Calculations on the (010) CdCuO4V surface (Cmcm, No. 63) with the study of adsorption in HSE06 (starting from r2SCAN's structures) yield an adsorption energy of H2O by HSE06 of -0.66 eV, an adsorption energy of NH3 by HSE06 of -0.78 eV and an adsorption energy of H2O less that of NH3 by HSE06 of 0.11 eV. With the study of adsorption in HSE06 (starting from r2SCAN's structures), we obtain for the (001) surface of PrAsO4 (praseodymium(III) arsenate) (I41/a, No. 88) an adsorption energy of H2O by HSE06 of -0.95 eV. Calculations on the (010) Li2O13Si5V2 surface (P-1, No. 2) with the study of adsorption in HSE06 (starting from r2SCAN's structures) yield an adsorption energy of H2O by HSE06 of -0.83 eV, an adsorption energy of NH3 by HSE06 of -0.88 eV and an adsorption energy of H2O less that of NH3 by HSE06 of 0.05 eV. Calculations on the (001) n = 2 Ruddlesden–Popper O7Sr3Ti2 surface with the study of adsorption in HSE06 (starting from r2SCAN's structures) yield an adsorption energy of H2O by HSE06 of -0.78 eV. Calculations on the (010) As2Mo2O12Sr surface (P21/c, No. 14) (slab: large) with the study of adsorption in HSE06 (starting from r2SCAN's structures) yield an adsorption energy of H2O by HSE06 of -0.75 eV. With the study of adsorption in HSE06 (starting from r2SCAN's structures), we obtain for the (0001) ilmenite-type zinc metagermanate surface (slab: large) an adsorption energy of H2O by HSE06 of -0.66 eV, an adsorption energy of NH3 by HSE06 of -0.93 eV and an adsorption energy of H2O less that of NH3 by HSE06 of 0.27 eV. With the study of adsorption in HSE06 (starting from r2SCAN+rVV10's structures), we obtain for the (11-20) surface of BiScS3 (R3c) (slab: large) an adsorption energy of H2O by HSE06 of -1.17 eV. With the study of adsorption in HSE06 (starting from r2SCAN's structures), we obtain for the (101) surface of Sr2NiWO6 (I4/m) an adsorption energy of H2O by HSE06 of -0.74 eV, an adsorption energy of NH3 by HSE06 of -0.73 eV and an adsorption energy of H2O less that of NH3 by HSE06 of -0.01 eV. Calculations on the (0001) C2FKO6Pb2 surface (P63/mmc, No. 194) with the study of adsorption in HSE06 (starting from r2SCAN+rVV10's structures) yield an adsorption energy of H2O by HSE06 of -0.28 eV.